Calculated properties

LiNbO3-type lithium tantalate, Gd atom occupying a Li lattice site
functional: r²SCAN with HSE06 band edges
remark: a further charge may be stable
highest stable charge: 2 e
lowest stable charge: 1 e

hexagonal indium(III) nitride, Zn atom occupying an In lattice site
functional: DD-RSH-CAM
remark: this method missed its lab check
highest stable charge: 0.00 e
lowest stable charge: -1 e

B-niobia (space group C2/c), P atom occupying a Nb lattice site
functional: DD-RSH-CAM
remark: the carriers may be the host's own; a charge may not be stable
highest stable charge: 4 e

B4 zinc(II) oxide, As atom occupying an O lattice site
functional: HSE06
remark: a further charge may be stable; not checked against measurements
highest stable charge: 3 e
lowest stable charge: -1 e

zinc-blende InP (space group F-43m), interstitial Ru
functional: DD-RSH-CAM
remark: a lower state may be missing; this method missed its lab check
highest stable charge: 2 e
lowest stable charge: 0.00 e

α-aluminum trifluoride, Na interstitial
functional: DD-RSH-CAM
remark: a lower state may be missing; a further charge may be stable; this method missed its lab check
highest stable charge: 1 e
lowest stable charge: 0.00 e

CuAu-ordered GaAlAs2 (space group P-4m2), Ag on Al's site, an ordered alloy
functional: HSE06
remark: a charge may not be stable
highest stable charge: 1 e

orthorhombic HfZrO4 (HZO) (space group Cmmm), Br atom occupying an O lattice site, site 4g, first coordination shell of 1 Hf and 2 Zr, d_avg = 2.10 Å
functional: r²SCAN with HSE06 band edges
remark: a further charge may be stable; this method missed its lab check
highest stable charge: 1 e
lowest stable charge: 0.00 e